DFT results

According to DFT (r2SCAN), EuHfIr$_{2}$Pt$_{4}$ (space group No. 139) has a bulk modulus of 224 GPa.
According to DFT (r2SCAN), ZrBeB (space group No. 194) has a bulk modulus of 177 GPa.
According to DFT (PBE), δ′-LiAl$_{3}$ has a bulk modulus of 64 GPa.
At the DFT (r2SCAN) level, VMnGe (space group No. 189) shows a bulk modulus of 105 GPa.
According to r2SCAN+rVV10, Rb2SiF6 (space group Fm-3m) has a bulk modulus of 25 GPa.
At the DFT (r2SCAN) level, TaRe$_{2}$ (space group No. 194) shows a bulk modulus of 319 GPa.
According to r2SCAN+rVV10, La(CN$_{2}$)I (space group No. 11) has a bulk modulus of 25 GPa.
At the r2SCAN+rVV10 level, zincblende CoO shows a bulk modulus of 151 GPa. Measurements on CoO (rock salt, Fm-3m) find a bulk modulus of 185.1 GPa (single crystal, from stiffness constants).
At the DFT (r2SCAN) level, K$_{2}$CmF$_{6}$ (space group No. 71) shows a bulk modulus of 44 GPa.
At the DFT (PBE) level, Nb4N3 (space group Pm-3m) shows a bulk modulus of 286 GPa.
At the DFT (r2SCAN) level, CeAuGe (space group No. 186) shows a bulk modulus of 84 GPa.
According to DFT (r2SCAN), Mg$_{2}$Ni$_{3}$O$_{5}$ (space group No. 12) has a bulk modulus of 195 GPa.